Computed values

## Cu2O doped to 10^20.5 cm⁻³ with magnesium and grown at 1100 °C with the anion chemical potential a fraction 0.65 of the way from the anion-poor to the anion-rich limit
r2SCAN results
log₁₀(p/cm⁻³): 20.40
acceptor binding energy: 0.145 eV

## H/Si2/Cl with 1% tensile strain and hole doping of 1.65×10¹³ cm⁻²
r2SCAN meta-GGA results
ΔEg (Stark): -31 meV
gate voltage Vg: -1.68 V
capacitance-equivalent thickness (CET): 1.73 nm

## SrPtSi [P213], (100) surface
r2SCAN meta-GGA results
workfunction: 3.30 eV

## YbAgO2 [R-3m]
r2SCAN meta-GGA results
ΔEf: -2.24 eV atom⁻¹

## GaSb doped to 10^18.5 cm⁻³ with silicon and grown at 400 °C with the anion chemical potential a fraction 0.67 of the way from the anion-poor to the anion-rich limit
HSE (33% exact exchange) defect energies with PBEsol corrections in mass action results
log₁₀(p/cm⁻³): 18.40
log₁₀(compensating charge density/cm⁻³): 17.52

## TiC/(AlN)_14/GaN stack (ε = −2%, In in channel plane 4)
PBE results
remark: planes in order from the GaN
sheet carrier concentration: 18.2 10¹²/cm²
mean barrier height ⟨ΦB⟩: 2.37 eV
min. buckling of a nitride atomic layer: 0.61 Å
two-dimensional electron gas (2DEG) depth: 8.18 Å
intersubband spacing: 1.15 eV

## AgAl5Se8 [F-43m, no. 216]
r2SCAN+rVV10 results
total magnetic moment per atom: 0.00 μ_B/atom

## ordered CsAgI0.5Br1.5 [Pmma, no. 51]
r2SCAN+rVV10 results
ρ: 5.14 g/cm3
decomposition energy (negative if stable): 9 meV/atom
energy of cohesion: 2.92 eV atom⁻¹

## Pd4Se [Cmcm, no. 63]
r2SCAN meta-GGA results
mean atomic volume: 17.5 Å³/atom

## rock salt CoO [Fm-3m, no. 225]
r2SCAN+U results
ρ: 6.43 g/cm3
decomposition energy (negative if stable): -86 meV/atom
lab value: density 6.44 g/cm³ (single crystal, 298 K)

## FeGa2 [Fddd]
r2SCAN meta-GGA results
calculated energy band gap: 0.22 eV

## Zr3Mn3BAs2 [P-62m, no. 189]
r2SCAN meta-GGA results
ΔEf: -0.76 eV atom⁻¹

## C15b ZrCu5
r2SCAN+rVV10 results
mean atomic volume: 13.1 Å³/atom

## ordered Rb0.5Li0.5F [C2/c, no. 15]
r2SCAN meta-GGA results
ε_elec from r2SCAN: 2.00

## B4O5S [P1, no. 1]
r2SCAN+D4 results
mean atomic volume: 12.7 Å³/atom

## Pb2AuBr5 [P2_1/c, no. 14]
r2SCAN+rVV10 results
total magnetic moment per atom: 0.00 μ_B/atom